DFT results

B₈O [Pm, no. 6] | r²SCAN | formation energy from the elements -0.56 eV atom⁻¹
La₂Rh₃Si [R3̄m, no. 166] | r²SCAN | average interband contribution to Im(ε) in the 800–2500 nm range 33